First-principles data

1. Zn3Pt2Ce (P6/mmm), (0001)-plane biaxial strain: -3%: LDA net moment 0.00 μB/atom
2. Co3Mn2Si (Cmmm), (001)-plane biaxial strain: +3%: r2SCAN net moment 1.58 μB/atom
3. NiKSbBr2Cl4 (C2): r²SCAN+rVV10 net moment 0.22 μB/atom
4. MnFeSe3 (Cmc21): r2SCAN net moment 0.66 μB/atom
5. CrMgRbCsH6 (P3m1), ferromagnetic configuration: PBEsol+SOC net moment 0.20 μB/atom
6. Mn2SeTe (Pmmn): PBEsol (remark: not the ground state) net moment 2.15 μB/atom
7. Mn3FePd4 (P2/m): PBEsol net moment 2.00 μB/atom
8. BiOsSr2O6 (R-3), using the Ba2OsBiO6 cell parameters: r2SCAN net moment 0.30 μB/atom
9. Al4PdNiMn2 (Pmmm), (001)-plane biaxial strain: +4.5%: r2SCAN net moment 0.70 μB/atom
10. AlRe2V3 (P4/mmm): optB88-vdW net moment 0.22 μB/atom
11. AmOCl (P4/nmm), +2.25% axial strain along [110] at fixed cross-section: PBEsol+SOC net moment 1.89 μB/atom
12. CuAs2O6 (P-1), -0.8% [010] uniaxial strain: HSE06+D3 net moment 0.11 μB/atom
13. SiMnSe4 (C2/m): optPBE-vdW net moment 0.47 μB/atom
14. RbSbV2O6 (I-42m), under 3 GPa pressure: PBEsol net moment 0.04 μB/atom
15. Cr3Ti4C2N5 (R3m): rMS-RPBEl net moment 0.51 μB/atom
16. Fe2Ru9Cu (P4/mmm), +0.75% biaxial strain in the (001) plane: v2-sregTM net moment 0.11 μB/atom
17. PtNi4Pd4 (I4/mmm): r2SCAN net moment 0.59 μB/atom
18. NiPdMn (C2/m), under 5 GPa pressure: r2SCAN net moment 1.63 μB/atom
19. NiPt6Fe (P4/mmm), (001)-plane biaxial strain: +4.5%: HLE17 net moment 0.20 μB/atom
20. AlPu (P4/mmm): WC net moment 2.61 μB/atom
21. MoRhNi2 (P4/mmm): LDA net moment 0.00 μB/atom
22. NdTeF (P4/nmm): PBEsol+SOC net moment 1.02 μB/atom
23. Pt2Ni3Ru (P3m1): GAM net moment 0.37 μB/atom
24. Co3Ir (Pm-3m), using the IrPd3 cell parameters: rMS-RPBEl net moment 1.74 μB/atom